(101) surface of α-cristobalite SiO2 with 4.9 NH2 groups per nm², band of the rock of CH3 bonded to C (mixed with the rock of CH2 bonded to C and N; the 3rd highest in wavenumber of 3 such; 2 modes per cell) at the reacting site after the step N-H* + Hf(NEtMe)4 → N-Hf(NEtMe)3* + HNEtMe, slab model with a cell area of 1.6 nm² by rev-vdW-DF2 (remark: such values missed their lab check in r2SCAN+rVV10; one of several forms of this termination; the product may have lower forms) → harmonic wavenumber (intensity-weighted mean) 774 cm-1